DFT results

CuAgB$_2$S$_4$ (I$\bar{4}$, #82) by hybrid DFT (HSE06) → cell length a 5.251 Å, unit-cell parameter c 8.790 Å, crystallographic density D$_x$ 4.403 g/cm³, mean nearest-neighbour (NN) spacing 2.058 Å
Mg$_2$SnCdSe$_4$ (C2/m, #12), +1.5% biaxial strain in the (010) plane, other dimensions held by DFT (LDA) → calculated bandgap 0.2 eV
ilmenite-type MgGeO$_3$, -1.5% uniaxial strain along [1-100] by DFT (PBEsol) (remark: doubtful) → orientationally averaged effective hole mass (harmonic average) 1.592 m_e
ZrTiSi (Pnma, #62) by MACE-MPA-0 (machine-learned potential) → lowest optical-branch frequency at the BZ center (negative for an imaginary mode) 104.5 cm^-1